Ag$_7$Pd$_3$ (P$\bar{1}$) by r2SCAN-L → N(E) within ~0.4 eV of E$_F$ 0.290 states/eV per atom
Ti$_3$Se$_4$ (P6$_3$/m), Ir dopant on a Ti site, 1 out of 12 by vdW-DF2 → N(E) within ~0.4 eV of E$_F$ 0.733 states/eV per atom
Al$_2$GaInO$_6$ (R$\bar{3}$), neutral In-site vacancy, supercell of 40 atoms by r2SCAN+rVV10 → total spin magnetic moment of the cell 3 Bohr magnetons, maximum spin magnetic moment on a single atom 0.321 Bohr magnetons
Ta$_2$LiKO$_6$ (R3) by PBEsol → formation energy -2.72 eV atom⁻¹
Zr$_3$Y$_4$O$_{12}$ (P$\bar{1}$), Hf dopant on a Zr site (site 2 of 2), 1 out of 6 by PBEsol (remark: doubtful: two programs disagree under PBEsol) → energy of substitution -0.12 eV
ZnLaCa (I4mm) by r²SCAN → N(E) within ~0.2 eV of E$_F$ 0.844 states/eV per atom, Fermi-surface average of v$_F$ 2.890 10⁵ m/s
CdI2 (P-3m1), Zn substituting for Cd (site 3 of 3), 1 in 12 by r2SCAN+D3(BJ) → energy of substitution 0.49 eV
Hf$_2$Ge (I4/mcm), Nb dopant on a Hf site, 1 out of 16 by r²SCAN → lattice constant a 6.579 Å, unit cell dimension c 5.275 Å, avg. dopant–NN distance (15 neighbors) 3.181 Å, relative change in mean atomic volume -0.883 %
CuKS (P6$_3$/mmc), Ag dopant on a K site, 1 out of 8 by r2SCAN+D3(BJ) → calculated E$_{LUMO}$ − E$_{HOMO}$ 0.153 eV
RhMn$_3$Nb$_2$ (P6$_3$/mmc) by r²SCAN → N(E) within ~0.4 eV of E$_F$ 1.009 states/eV per atom
CdSnSCl2 (Cmcm) by r2SCAN+rVV10 → formation energy -1.07 eV atom⁻¹
Al$_2$Cr, (001)-oriented film, approximately 12 Å thick, with Mg on the outermost Al sites by r²SCAN → calculated band gap E$_g$ 0.00 eV
K3B6O10Cl (R3m) by HSE06+SOC → calculated largest spacing between adjacent energy levels near the Fermi level 6.920 eV, calculated E$_{LUMO}$ − E$_{HOMO}$ 6.920 eV
Ga3Al5PAs7 (Pm), neutral Al vacancy (site 3 of 5), 32-atom cell, from the pure elements by PBEsol+D3(BJ) (remark: doubtful: it includes the strain energy of another functional's geometry) → formation enthalpy 4.10 eV
Sn2SiGeS4Se4 (P1) by rev-vdW-DF2 → formation energy -0.35 eV atom⁻¹
NiCoFe$_{14}$ (Cmmm), neutral Fe-site vacancy (site 2 of 6), 32-atom cell, chemical potentials of the pure elements by PBEsol → formation enthalpy 2.18 eV